Simulation summary

Calculations on MnO₄ (P2/m) (moments aligned ferromagnetically) with r²SCAN+D3(BJ) yield a net magnetic moment of 0.2 μB/atom.
Calculations on Ga₇P₄Sb₃ (R3m) (biaxially strained by -1.5% in the (11-20) plane) with r2SCAN yield a lattice constant a of 4.027 Å, a lattice constant c of 68.81 Å, a density of 4.979 g/cm³, a mean distance to the nearest neighbour of 2.408 Å, a shortest distance from Sb to its first shell of neighbours of 2.538 Å and a longest distance from Sb to its first shell of neighbours of 2.623 Å.
With revTPSS, we obtain for Mn₅Si₃ (P6₃/mcm) (biaxially strained by +1% in the (0001) plane) a theoretical band gap of 0.0 eV. As measured, unstrained Mn5Si3 (P63/mcm) has a band gap of 0 eV (metallic, no gap).
With HSE06, we obtain for Mg₂NaCsP₂ (P4mm) a lattice constant a of 4.368 Å, a lattice constant c of 8.528 Å, a density of 2.719 g/cm³ and a mean distance to the nearest neighbour of 2.857 Å.
With PBEsol, we obtain for Ti₂GeSiO₈ (I-4) (lattice parameters set to Zr₂GeSiO₈ values) (remark: doubtful) a mean electron effective mass of 2.18 m_e.
Calculations on Ni₇Ta (Fm-3m) with revTPSS (remark: doubtful: it includes the strain energy of another functional's geometry) yield a formation energy of -0.1 eV/atom.
With r2SCAN, we obtain for Cu2ZnTiS2Se2 (C2) a density of 4.724 g/cm³ and a mean distance to the nearest neighbour of 2.321 Å.
Calculations on Ni5GeSi (P4/mmm) (+2% biaxial strain in the (110) plane) with r2SCAN yield a volume of 12 Å³/atom.
With rVV10, we obtain for C3H5N3O8 (Cmc21) (remark: without LO-TO splitting) a highest zone-center phonon frequency of 3083 cm-1.
Calculations on CrTiWC₃ (P-6m2) (P-6m2 ordering, 14% unlike pairs) with r²SCAN-L (remark: doubtful: it includes the strain energy of another functional's geometry) yield an energy relative to the P3m1 order of 0.067 meV/atom.
Calculations on C9H11ClN2O (P-1) (at 1 GPa) with r²SCAN+D3(BJ) (remark: doubtful) yield a hole mass (harmonic mean over directions) of 1.665 m_e.
Calculations on GaSc₃Y₄O₁₂ (P-1) with PBEsol yield a formation energy of -3.5 eV/atom.